DFT results

Calculations on an O atom (neighbours Ga at 1.81 Å (which has 4 O), Ga at 1.85 Å (4 O), Zn at 1.95 Å (4 O)) in InGaZnO4 (amorphous, quench rate = 3 K/ps) (pristine, quenched model 4, 1 eV broadening, energies calibrated against the measured ZnO peak) with LAK with a full core hole on r2SCAN geometries (remark: such values missed their lab check; a learned potential made the glass) yield a leading-edge position of the O K-edge XAS at σ_abs = 0.25 Mb of 532.51 eV, an absorption-weighted mean photon energy ⟨E⟩ at the O K edge from 528 to 548 eV of 538.92 eV, an O K-edge XAS peak position (1st of 3 peaks) of 534.3 eV, an absorption peak position E_peak at the O K edge (peak 2 of 3) of 537.9 eV and an O K-edge XAS peak energy E_peak (3rd of 3) of 542.1 eV.

Calculations on an O atom (neighbours Ga at 1.82 Å (which has 4 O), Zn at 1.96 Å (4 O), Zn at 1.98 Å (4 O)) in amorphous multicomponent oxide with In, Ga and Zn cations in a mole ratio of 1:1:4 (pristine, quenched model 1, 1 eV broadening, energies calibrated against the measured ZnO peak) with r2SCAN with a full core hole (remark: such values missed their lab check; a learned potential made the glass) yield a leading-edge position of the O K-edge XAS at σ_abs = 0.25 Mb of 532.19 eV, an absorption-weighted mean photon energy ⟨E⟩ at the O K edge from 528 to 548 eV of 538.41 eV, an O K-edge XAS peak position (1st of 3 peaks) of 534.5 eV, an absorption peak position E_peak at the O K edge (peak 2 of 3) of 537.4 eV and an O K-edge XAS peak energy E_peak (3rd of 3) of 543.4 eV.

Calculations on an O atom (neighbours In at 2.06 Å (which has 5 O), In at 2.10 Å (5 O), In at 2.13 Å (5 O); 2.61 Å from the defect) at an O vacancy (charge 0; the missing O was bonded to 2 In and 2 Ga; nearest metals Ga at 1.5 Å, Ga at 1.7 Å, In at 2.3 Å, In at 2.4 Å and Ga at 3.4 Å) in amorphous In-Ga-Zn oxide (In:Ga:Zn = 4:1:1) (1 eV broadening, energy scale calibrated to ZnO's measured peak) with LAK with a full core hole on r2SCAN geometries (remark: such values missed their lab check; a learned potential made the glass; the structure isn't a minimum in HSE06) yield a leading-edge position of the O K-edge XAS at σ_abs = 0.25 Mb of 531.09 eV, an absorption-weighted mean photon energy ⟨E⟩ at the O K edge from 528 to 548 eV of 538.17 eV, an O K-edge XAS peak position (1st of 3 peaks) of 533.3 eV, an absorption peak position E_peak at the O K edge (peak 2 of 3) of 538.2 eV and an O K-edge XAS peak energy E_peak (3rd of 3) of 541.0 eV.

With r2SCAN with half a core hole, we obtain for an O atom (neighbours Ga at 1.82 Å (which has 4 O), Ga at 1.84 Å (4 O), In at 2.27 Å (6 O)) in amorphous multicomponent oxide with In, Ga and Zn cations in a mole ratio of 3:1:2 (pristine, quenched model 4, 1 eV broadening, energies calibrated against the measured ZnO peak) (remark: such values missed their lab check; a learned potential made the glass) a leading-edge position of the O K-edge XAS at σ_abs = 0.25 Mb of 532.60 eV, an absorption-weighted mean photon energy ⟨E⟩ at the O K edge from 528 to 548 eV of 538.90 eV, an O K-edge XAS peak position (1st of 4 peaks) of 534.7 eV, an absorption peak position E_peak at the O K edge (peak 2 of 4) of 536.4 eV, an O K-edge XAS peak energy E_peak (3rd of 4) of 538.1 eV and an oxygen K-edge absorption peak energy (4th of 4 peaks) of 542.4 eV.

Calculations on an O atom (neighbours Ga at 1.84 Å (which has 4 O), Ga at 1.87 Å (5 O), Zn at 2.02 Å (4 O)) in amorphous In-Ga-Zn oxide (In:Ga:Zn = 1:1:2) (defect-free, quenched sample 4, 1 eV broadening, energy scale calibrated to ZnO's measured peak) with r2SCAN with half a core hole (remark: such values missed their lab check; a learned potential made the glass) yield a leading-edge position of the O K-edge XAS at σ_abs = 0.25 Mb of 532.54 eV, an absorption-weighted mean photon energy ⟨E⟩ at the O K edge from 528 to 548 eV of 539.08 eV, an O K-edge XAS peak position (1st of 3 peaks) of 535.8 eV, an absorption peak position E_peak at the O K edge (peak 2 of 3) of 538.8 eV and an O K-edge XAS peak energy E_peak (3rd of 3) of 541.5 eV.

Calculations on an O atom (neighbours In at 2.06 Å (which has 5 O), In at 2.13 Å (6 O), In at 2.15 Å (5 O); 2.97 Å from the defect) at an O vacancy (charge +2; the missing O was bonded to 1 In and 2 Ga; nearest metals In at 2.1 Å, Ga at 2.6 Å, Ga at 2.7 Å, Zn at 3.2 Å and In at 3.3 Å) in amorphous In-Ga-Zn oxide (In:Ga:Zn = 2:1:1) (1 eV broadening, energy scale calibrated to ZnO's measured peak) with r2SCAN with a full core hole (remark: such values missed their lab check; a learned potential made the glass) yield a leading-edge position of the O K-edge XAS at σ_abs = 0.25 Mb of 531.10 eV, an absorption-weighted mean photon energy ⟨E⟩ at the O K edge from 528 to 548 eV of 538.15 eV, an O K-edge XAS peak position (1st of 3 peaks) of 533.1 eV, an absorption peak position E_peak at the O K edge (peak 2 of 3) of 537.8 eV and an O K-edge XAS peak energy E_peak (3rd of 3) of 543.8 eV.

With r2SCAN with half a core hole, we obtain for an O atom (neighbours Ga at 1.76 Å (which has 4 O), Ga at 1.84 Å (4 O), Ga at 2.31 Å (5 O); 2.77 Å from the defect) at an O vacancy (charge +2; the missing O was bonded to 3 Ga; nearest metals Ga at 2.1 Å, Ga at 2.4 Å, Ga at 3.0 Å, Ga at 3.2 Å and Ga at 3.5 Å) in non-crystalline Ga2O3 (1 eV smearing, energy calibration from the experimental ZnO peak position) (remark: such values missed their lab check; a learned potential made the glass; the structure isn't a minimum in HSE06; includes a lasting rearrangement of the glass) a leading-edge position of the O K-edge XAS at σ_abs = 0.25 Mb of 532.28 eV, an absorption-weighted mean photon energy ⟨E⟩ at the O K edge from 528 to 548 eV of 539.26 eV, an O K-edge XAS peak position (1st of 2 peaks) of 534.9 eV and an absorption peak position E_peak at the O K edge (peak 2 of 2) of 539.7 eV.

Calculations on an O atom (neighbours Ga at 1.87 Å (which has 4 O), Zn at 2.07 Å (4 O), Zn at 2.07 Å (4 O), In at 2.24 Å (5 O)) in amorphous multicomponent oxide with In, Ga and Zn cations in a mole ratio of 1:3:6 (pristine, quenched model 3, 1 eV broadening, energies calibrated against the measured ZnO peak) with LAK with a full core hole on r2SCAN geometries (remark: such values missed their lab check; a learned potential made the glass) yield a leading-edge position of the O K-edge XAS at σ_abs = 0.25 Mb of 532.13 eV, an absorption-weighted mean photon energy ⟨E⟩ at the O K edge from 528 to 548 eV of 538.67 eV, an O K-edge XAS peak position (1st of 3 peaks) of 534.5 eV, an absorption peak position E_peak at the O K edge (peak 2 of 3) of 537.7 eV and an O K-edge XAS peak energy E_peak (3rd of 3) of 544.0 eV.

Calculations on an O atom (of a hydroxyl; neighbours Ga at 2.12 Å (which has 5 O), In at 2.23 Å (5 O), In at 2.25 Å (5 O); H at 0.989 Å; 0.99 Å from the defect) at interstitial H (charge +1; as a hydroxyl; nearest metals In at 2.4 Å, Ga at 2.6 Å, In at 2.7 Å, In at 2.9 Å and Ga at 3.2 Å) in amorphous indium gallium oxide with an atomic In:Ga ratio of 3:1 (1 eV smearing, energy calibration from the experimental ZnO peak position) with r2SCAN with a full core hole (remark: such values missed their lab check; a learned potential made the glass) yield a leading-edge position of the O K-edge XAS at σ_abs = 0.25 Mb of 533.59 eV, an absorption-weighted mean photon energy ⟨E⟩ at the O K edge from 528 to 548 eV of 539.11 eV, an O K-edge XAS peak position (1st of 3 peaks) of 535.1 eV, an absorption peak position E_peak at the O K edge (peak 2 of 3) of 537.5 eV and an O K-edge XAS peak energy E_peak (3rd of 3) of 539.5 eV.

With r2SCAN with half a core hole, we obtain for an O atom (of a hydroxyl; neighbours Zn at 1.99 Å (which has 4 O), In at 2.13 Å (5 O), Zn at 2.41 Å (5 O); H at 1.000 Å; 1.0 Å from the defect) at interstitial H (charge +1; as a hydroxyl; nearest metals Zn at 2.4 Å, Zn at 2.4 Å, In at 2.6 Å, Zn at 2.8 Å and Zn at 2.9 Å) in amorphous multicomponent oxide with In, Ga and Zn cations in a mole ratio of 3:1:1 (1 eV smearing, energy calibration from the experimental ZnO peak position) (remark: such values missed their lab check; a learned potential made the glass) a leading-edge position of the O K-edge XAS at σ_abs = 0.25 Mb of 532.76 eV, an absorption-weighted mean photon energy ⟨E⟩ at the O K edge from 528 to 548 eV of 540.16 eV, an O K-edge XAS peak position (1st of 4 peaks) of 534.9 eV, an absorption peak position E_peak at the O K edge (peak 2 of 4) of 539.1 eV, an O K-edge XAS peak energy E_peak (3rd of 4) of 541.1 eV and an oxygen K-edge absorption peak energy (4th of 4 peaks) of 545.9 eV.

With r2SCAN with a full core hole, we obtain for an O atom (neighbours Ga at 1.85 Å (which has 4 O), Ga at 1.86 Å (4 O), In at 2.15 Å (5 O)) in amorphous multicomponent oxide with In, Ga and Zn cations in a mole ratio of 1:3:2 (pristine, quenched model 3, 1 eV broadening, energies calibrated against the measured ZnO peak) (remark: such values missed their lab check; a learned potential made the glass) a leading-edge position of the O K-edge XAS at σ_abs = 0.25 Mb of 532.81 eV, an absorption-weighted mean photon energy ⟨E⟩ at the O K edge from 528 to 548 eV of 538.77 eV, an O K-edge XAS peak position (1st of 2 peaks) of 535.2 eV and an absorption peak position E_peak at the O K edge (peak 2 of 2) of 538.0 eV.

With LAK with a full core hole on r2SCAN geometries, we obtain for an O atom (neighbours Zn at 2.00 Å (which has 4 O), In at 2.09 Å (5 O), In at 2.20 Å (5 O), In at 2.45 Å (6 O); 2.23 Å from the defect) at an O vacancy (charge +2; the missing O was bonded to 2 In, 1 Ga and 1 Zn; nearest metals Zn at 2.0 Å, In at 2.3 Å, In at 2.4 Å, Ga at 2.5 Å and Ga at 2.7 Å) in amorphous In-Ga-Zn oxide (In:Ga:Zn = 4:2:3) (1 eV broadening, energy scale calibrated to ZnO's measured peak) (remark: such values missed their lab check; a learned potential made the glass) a leading-edge position of the O K-edge XAS at σ_abs = 0.25 Mb of 531.36 eV, an absorption-weighted mean photon energy ⟨E⟩ at the O K edge from 528 to 548 eV of 538.09 eV, an O K-edge XAS peak position (1st of 3 peaks) of 533.3 eV, an absorption peak position E_peak at the O K edge (peak 2 of 3) of 538.5 eV and an O K-edge XAS peak energy E_peak (3rd of 3) of 545.5 eV.